First-principles data

monoclinic Ca$_{2}$AuGe$_{2}$ [C2/m], (0 1 0) surface plane, 8.9 Å film
functional: DFT-HSE06
work function Φ: 3.4 eV

monoclinic BeAl$_{6}$P$_{2}$As$_{5}$ [C2], far pair
functional: DFT-PBEsol
remark: doubtful
pair interaction energy (negative = attractive): -0.152 eV

NbAlC [P4/nmm], (110) surface, 4.4 Å film
functional: HLE17
work function Φ: 4.3 eV

YTaGe [P4/nmm], (100) surface, 10.0 Å film
functional: DFT-r2SCAN
mean nearest-neighbor separation: 2.800 angstrom
height difference between the highest and lowest nuclei in the film: 8.217 angstrom
smallest interatomic separation: 2.682 angstrom

tetragonal RuPtNi$_{2}$ [I$\bar{4}$m2], (1 0 0) surface plane, 3.6 Å film
functional: HISS
remark: doubtful: it includes the strain energy of another functional's geometry
surface energy per unit area: 1.0 J/m²

orthorhombic Sr$_{3}$LiPd$_{3}$ [Cmcm]
functional: DFT-HSE06
ΔH$_{f}$: -0.6 eV atom⁻¹

trigonal MgLaIr$_{2}$Ge$_{2}$ [P$\bar{3}$m1]
functional: PET-MAD-S 1.6 (machine-learned potential)
ΔH$_{f}$: -0.8 eV atom⁻¹

monoclinic SrYAuSe$_{3}$ [P2$_{1}$/m], (0 1 0) surface plane, 6.1 Å film
functional: DFT-HSE06
conduction band minimum below the vacuum level: 3.1 eV

monoclinic LiTlCl$_{4}$ [C2/m], two-dimensional crystal, 3 layers
functional: HISS
calculated bandgap: 4.0 eV

Ba2AuN [R-3m]
functional: DFT-PBEsol
mean atomic volume: 27 Å³ per atom

tetragonal V$_{2}$MoO$_{6}$ [P4$_{2}$/mnm], (1 0 0) surface plane, 9.3 Å film
functional: DFT-HSE06
VBM depth below vacuum: 6.1 eV

trigonal ordered SnTe$_{0.25}$S$_{1.75}$ [P3m1]
functional: SCAN+rVV10
calculated direct gap E$_{g}$,dir: 1.056 eV

orthorhombic Ti$_{3}$Nb$_{3}$Ge$_{4}$ [Amm2]
functional: DFT-PBEsol
mean atomic volume: 16 Å³ per atom

LaPt4Zn [F-43m], Ag substituting for Pt, 1 in 16
functional: r2SCAN+rVV10
D(E) averaged from about 0.4 eV below to about 0.4 eV above E$_{F}$: 0.362 states/eV per atom

tetragonal Cs$_{2}$MnFeC$_{6}$N$_{6}$ [I4/mmm], B replacing C, 1 in 12
functional: DFT (LDA)
remark: doubtful: it includes the strain energy of another functional's geometry
substitution energy: -0.2 eV

orthorhombic Sc$_{5}$ZrRh$_{6}$ [Cmmm], (0 1 0) surface plane, 6.7 Å film
functional: r2SCAN+rVV10
work function Φ: 4.1 eV

trigonal YSiTe$_{3}$ [P$\bar{3}$1m]
functional: v2-sregTM
calculated bandgap: 1.0 eV

tetragonal Zr$_{5}$AgIn$_{4}$ [P4/mmm], (1 1 0) surface plane, 8.8 Å film
functional: MACE-MPA-0 (machine-learned potential)
surface energy per unit area: 1.2 J/m²

rhombohedral Mn$_{3}$Ge$_{2}$ [R$\bar{3}$m]
functional: DFT-PBEsol
mean atomic volume: 13 Å³ per atom

tetragonal Fe$_{3}$PtNi$_{3}$ [I4mm], (1 0 0) surface plane, 5.1 Å film
functional: DFT-r2SCAN
remark: doubtful: the cells may differ in a second way, such as a distortion that only some of them made, so their differences needn't come from the stated change
net spin moment: 1.7 μB per atom

monoclinic CoCu$_{3}$ [C2/m]
functional: MEAM (force field)
bulk modulus B: 162 GPa

monoclinic WP$_{2}$ [C2/m], Ir replacing W, 1 in 12
functional: DFT-PBEsol
D(E) averaged from about 0.4 eV below to about 0.4 eV above E$_{F}$: 0.285 states/eV per atom

trigonal CsScCdBr$_{6}$ [P312], Se replacing Br, 1 in 18
functional: DFT-HSE06
lattice parameter along the a axis: 7.089 angstrom
c lattice constant: 8.227 angstrom
average distance from the dopant site to its 2 nearest neighbors: 2.700 angstrom
relative change in volume per atom: 0.407 %

rhombohedral ordered In$_{0.6}$Ga$_{0.4}$P$_{0.2}$Sb$_{0.8}$ [R3m], Bi replacing Sb (site 2 of 4), 1 in 16
functional: DFT-PBEsol
substitution energy: 0.3 eV